First-principles data

Crystal & Space group & Functional & Result \\
\hline
KBaGe$_{6}$ & P-6m2 & r²SCAN+rVV10 & volume 25.5 A^3/atom \\
TbTa$_{4}$C$_{5}$ & R-3m & PBEsol, at 300 K with vibrations & mean atomic volume at T = 300 K from the PBEsol functional with lattice vibrations 11.80 A^3/atom \\
LiCo$_{2}$CrO$_{4}$ & Cmmm & a learned potential, Reuss's bound at 300 K, on a structure that the potential relaxed and DFT didn't & MLFF Reuss bound on the bulk modulus at T = 300 K 159.8 GPa \\
lithium aluminum disulfide (LiAlS$_{2}$) & P3m1 & r²SCAN & net magnetization 0.00 μB/atom \\